| compound | method | shortest C–Ir bond length between adsorbate and surface [Å] | length of the longest C-C bond within the adsorbed species [Å] |
|---|---|---|---|
| cyclo-C(CH3)CH2CH2CH2CH2 adsorbed on Ir(111) | rev-vdW-DF2 | 2.19 | 1.54 |